First-principles data

| formula | case | theory | result |
|---|---|---|---|
| fifth transition state in the aqueous cleavage of the Si-O bond of SiF3-OSi(OH)3 (a cluster model of SiO2) by OH⁻ | 6 further explicit waters, etchant at 1 mol/L, associative path; at this point: H transfer | ωB97M-V/SMD//B3LYP-D4 | Wiberg index of the scissile Si–O bond to the leaving group 0.40; intrinsic atomic orbital (IAO) charge on the Si center 1.92 e; IAO-derived partial atomic charge on the O being displaced -0.93 e |
| the third transition state in the aqueous cleavage of the Si-O bond of Si(OH)2F-OSiH3 (a cluster model of SiO2) by HF | 6 further explicit waters, etchant at 1 mol/L, associative path; at this point: Si-O breaks | ωB97M-V/SMD//B3LYP-D4 | Wiberg index of the scissile Si–O bond to the leaving group 0.24; intrinsic atomic orbital (IAO) charge on the Si center 2.00 e; IAO-derived partial atomic charge on the O being displaced -0.88 e |
| third saddle point along the reaction path for Si–O bond rupture by HF in water-solvated SiF3-OSi(OH)3 (cluster model for SiO2) | 2 further explicit waters, etchant at 1 mol/L, associative path; at this point: Si-O breaks and H transfer | ωB97M-V/SMD//B3LYP-D4 | Wiberg index of the scissile Si–O bond to the leaving group 0.10; intrinsic atomic orbital (IAO) charge on the Si center 2.04 e; IAO-derived partial atomic charge on the O being displaced -0.88 e |
| second transition state in the aqueous cleavage of the Si-O bond of Si(OH)2-O in the ring Si(OH)2O(SiH2O)2 (a cluster model of strained SiO2) by H2F3⁻ | 3 further explicit waters, etchant at 1 mol/L, associative path; at this point: Si-O breaks and H transfer | ωB97M-V/SMD//B3LYP-D4 | Wiberg index of the scissile Si–O bond to the leaving group 0.28; intrinsic atomic orbital (IAO) charge on the Si center 1.94 e; IAO-derived partial atomic charge on the O being displaced -0.94 e |
| second transition state in the aqueous cleavage of the Si-O bond of Si(OSiH3)(CH3)2-OSiH3 (a cluster model of a low-k organosilicate) by F⁻ with NH4⁺ | 3 further explicit waters, etchant at 1 mol/L, its parts already together, associative path; at this point: Si-O breaks | ωB97M-V/SMD//B3LYP-D4 | Wiberg index of the scissile Si–O bond to the leaving group 0.18; intrinsic atomic orbital (IAO) charge on the Si center 1.72 e; IAO-derived partial atomic charge on the O being displaced -1.02 e |
| seventh transition state in the aqueous cleavage of the Si-O bond of Si(NH2)2(OH)-OSiH3 (a cluster model of silicon oxynitride) by HF with HCl | 3 further explicit waters, etchant at 1 mol/L, its parts already together, associative path; at this point: Si-O breaks | ωB97M-V/SMD//B3LYP-D4 | Wiberg index of the scissile Si–O bond to the leaving group 0.18; intrinsic atomic orbital (IAO) charge on the Si center 1.86 e; IAO-derived partial atomic charge on the O being displaced -0.88 e |
| third transition state in the aqueous cleavage of the Si-O bond of Si(OH)3-OC(O)CH3 (a cluster model of deposited SiO2) by water (helped by H3PO4) | 3 further explicit waters, etchant at 1 mol/L, associative path; at this point: Si-O breaks | ωB97M-V/SMD//B3LYP-D4 | Wiberg index of the scissile Si–O bond to the leaving group 0.23; intrinsic atomic orbital (IAO) charge on the Si center 1.90 e; IAO-derived partial atomic charge on the O being displaced -0.64 e |
| the second intermediate in the aqueous cleavage of the Si-O bond of Si(OH)3-OB(OH)3⁻ (a cluster model of borosilicate glass) by F⁻ with NH4⁺ | 3 further explicit waters, etchant at 1 mol/L, its parts already together, associative path; at this point: adduct | ωB97M-V/SMD//B3LYP-D4 | Wiberg index of the scissile Si–O bond to the leaving group 0.42; intrinsic atomic orbital (IAO) charge on the Si center 1.90 e; IAO-derived partial atomic charge on the O being displaced -0.74 e; WBI of the newly formed Si–F bond 0.50 |
| first transition state in the aqueous cleavage of the Si-O bond of Si(OH)3-OH by acid hydrolysis with H3O⁺ | no further explicit waters, etchant at 1 mol/L, associative path; at this point: Si-O forms | ωB97M-V/SMD//B3LYP-D4 | Wiberg index of the scissile Si–O bond to the leaving group 0.49; intrinsic atomic orbital (IAO) charge on the Si center 1.99 e; IAO-derived partial atomic charge on the O being displaced -0.66 e; Wiberg bond index of the forming Si–O bond 0.05 |
| TS2 for cleavage of the Si–O bond of the SiO2 model cluster SiF3-OSi(OH)3 by H3PO4 in water | 1 further explicit water, etchant at 1 mol/L, associative path; at this point: Si-O forms | ωB97M-V/SMD//B3LYP-D4 | Wiberg index of the scissile Si–O bond to the leaving group 0.62; intrinsic atomic orbital (IAO) charge on the Si center 2.00 e; IAO-derived partial atomic charge on the O being displaced -1.03 e; Wiberg bond index of the forming Si–O bond 0.15 |
| fifth intermediate in the aqueous cleavage of the Si-O bond of Si(NH2)3-OSiH3 (a cluster model of silicon oxynitride) by H2PO4⁻ | 3 further explicit waters, etchant at 1 mol/L, associative path; at this point: adduct | ωB97M-V/SMD//B3LYP-D4 | Wiberg index of the scissile Si–O bond to the leaving group 0.56; intrinsic atomic orbital (IAO) charge on the Si center 1.75 e; IAO-derived partial atomic charge on the O being displaced -1.04 e |
| second transition state in the aqueous cleavage of the Si-O bond of Si(OH)3-OH by OH⁻ with N(CH3)4⁺ | 3 further explicit waters, etchant at 1 mol/L, its parts already together, associative path; at this point: Si-O breaks | ωB97M-V/SMD//B3LYP-D4 | Wiberg index of the scissile Si–O bond to the leaving group 0.21; intrinsic atomic orbital (IAO) charge on the Si center 1.89 e; IAO-derived partial atomic charge on the O being displaced -0.90 e |
| third transition state in the aqueous cleavage of the Si-O bond of SiF3-OSn(OH)3 (a cluster model of a silicate of Sn) by OH⁻ | 3 further explicit waters, etchant at 1 mol/L, associative path; at this point: Si-O forms | ωB97M-V/SMD//B3LYP-D4 | Wiberg index of the scissile Si–O bond to the leaving group 0.54; intrinsic atomic orbital (IAO) charge on the Si center 2.01 e; IAO-derived partial atomic charge on the O being displaced -0.85 e; Wiberg bond index of the forming Si–O bond 0.04 |
| second transition state in the aqueous cleavage of the Si-O bond of Si(CH3)(OH)2-OSiH3 (a cluster model of a low-k organosilicate) by water | 6 further explicit waters, in pure water, associative path; at this point: Si-O breaks | ωB97M-V/SMD//B3LYP-D4 | Wiberg index of the scissile Si–O bond to the leaving group 0.23; intrinsic atomic orbital (IAO) charge on the Si center 1.79 e; IAO-derived partial atomic charge on the O being displaced -1.04 e |
| intermediate in the aqueous cleavage of the Si-O bond of Si(OH)3-OSi(NH2)3 (a cluster model of silicon oxynitride) by F⁻ | 3 further explicit waters, etchant at 1 mol/L, associative path; at this point: adduct | ωB97M-V/SMD//B3LYP-D4 | Wiberg index of the scissile Si–O bond to the leaving group 0.56; intrinsic atomic orbital (IAO) charge on the Si center 1.90 e; IAO-derived partial atomic charge on the O being displaced -1.03 e; WBI of the newly formed Si–F bond 0.45 |
| third intermediate in the aqueous cleavage of the Si-O bond of Si(NH2)2(OH)-OSiH3 (a cluster model of silicon oxynitride) by water (helped by NH3) | 3 further explicit waters, etchant at 1 mol/L, associative path; at this point: adduct | ωB97M-V/SMD//B3LYP-D4 | Wiberg index of the scissile Si–O bond to the leaving group 0.59; intrinsic atomic orbital (IAO) charge on the Si center 1.80 e; IAO-derived partial atomic charge on the O being displaced -1.03 e |